Mn2 Ni2 Pt1 (space group #85), 2/2 superlattice
functional: DFT (PBEsol)
mean density of states in a window of roughly ±0.4 eV centred on EF: 1.427 states/eV per atom

ordered Si0.5Ge0.5S2 (space group #4)
functional: vdW-DF-C09
theoretical energy band gap: 2.6 eV